Calculated properties

MgZnSn2As4 (I-4) / a learned potential, at 300 K with vibrations, on a structure that the potential relaxed and DFT didn't / volume at 300 K from a machine-learned potential including vibrational effects: 26.10 A^3/atom
AgNiF5 (C2/c, monoclinic) / r2SCAN+U / volume per atom: 13.2 A^3/atom
YCrGeO5 (Pbam, orthorhombic) / r2SCAN+U / frequency of the lowest-lying optic mode at the zone centre: 108 1/cm
KNaNb2O6 (Pm, monoclinic) / HSEsol / volume per atom: 12.3 A^3/atom
K2Pb2O3 (I213, cubic) / r2SCAN+rVV10 / E_f: -1.45 eV per atom
ScIn3O6 (R3, rhombohedral) / r2SCAN+rVV10 / density ρ: 6.50 g/cm3 / energy above the lowest-energy combination of other phases: 33 meV/atom / cohesive energy: 5.28 eV per atom
CsSH (I4/m) / PBEsol, with HSE06's band energies / acoustic phonon contribution to electron resistivity (to the nearest 5%): 5 % / electron momentum relaxation time: 6 fs / electron mobility μe along the most favorable axis, from full electron–phonon matrix elements: 20 cm²/(V s) / absolute value of the Seebeck coefficient S at n = 10¹⁸ cm⁻³ (n-type, same model): 440 μV K⁻¹ / electron density-of-states effective mass (HSE06): 0.71 m₀ / basal-plane electron mobility (tetragonal, trigonal or hexagonal crystal): 20 cm²/(V s)
AgBSeS (Cc, monoclinic) / Boltzmann equation in the hybrid HSE06 / κC/(κP + κC) at 300 K (phonon BTE, HSE06): 11.37 % / lattice thermal conductivity anisotropy ratio κ_max/κ_min at 300 K (BTE, HSE06): 1.25 / min. principal κL (300 K, BTE, HSE06): 1.37 W/(m·K) / HSE06 mean relative line width of the phonon modes at 300 K from the Peierls-Boltzmann equation: 3.72 % / average lattice thermal conductivity at 300 K (HSE06): 1.48 W/(m·K)
Sc6Al2N(100) slab (Fm-3m, cubic) / DFT-r2SCAN / surface energy per unit area: 1.35 J m-2
Sr10MnRu4O20 (I4/m, tetragonal) / DFT-r2SCAN / E_f: -2.44 eV per atom
MgPd2 (Pnma, orthorhombic) / DFT-r2SCAN / room-temperature resistivity: 4.9 μΩ·cm
Hf5Sn4 (P63/mcm, hexagonal) / r2SCAN+rVV10 / hyperbolic bandwidth: 0.00 eV / C* value in CIELAB colour space: 5 / perceptual lightness L*: 76 / CIELAB a*: 1 / b* color value (+ yellow, − blue): 4 / lowest plasma energy Ep over electric-field directions: 2.54 eV
Ti2VO5 (C2/c, monoclinic) / DFT-r2SCAN (remark: without scattering by spins) / lattice thermal conductivity along the a axis at 300 K from the Boltzmann transport equation with r2SCAN: 8.75 W/(m·K) / lattice thermal conductivity along the b axis at 300 K (BTE, r2SCAN): 9.14 W/(m·K) / κL along c at 300 K (r2SCAN-BTE): 10.43 W/(m·K) / average LTC at 300 K excluding isotope scattering, from r2SCAN Boltzmann transport calculations: 9.50 W/(m·K) / phonon thermal conductivity κph in the direction where it is highest, from the Boltzmann equation with r2SCAN at 300 K: 10.53 W/(m·K)
MoGeSi (I4mm), (103) surface / DFT-r2SCAN / surface energy per unit area: 2.03 J m-2
Th6NiC4 (Cmcm, orthorhombic) / DFT-r2SCAN / magnetic moment per atom: 0.00 μB/atom
chalcopyrite-type CuPN2 / AMSET without the carriers' screening of phonons (r2SCAN's bands fitted to HSE06's, with spin-orbit coupling) / relative contribution of polar optical phonons to hole scattering in the pure crystal at 900 K: 95 % / best-to-worst-axis S²σ ratio at 900 K from AMSET, at the hole concentration that maximises the best-axis S²σ: 1.6 / (S²σ)_max for hole doping along the highest-PF axis (AMSET, T = 900 K): 8.5 μW/(cm K²) / σ (p = 10¹⁹ cm⁻³, 900 K, AMSET): 1 S/cm / μp from AMSET at 900 K and 10¹⁹ holes/cm³: 1 cm²/(V s)